DFT results

* c-silicon, Tc_Si center, charge +1, spin 1, about Td symmetry, nucleus: Tc with 4 Si at 2.41 to 2.42 Å, part of the defect and with the most spin: r2SCAN on HSE06 geometries (remark: not checked against measurements; not fully relaxed) quadrupole coupling eQVzz/h of ⁹⁹Tc 0.00 MHz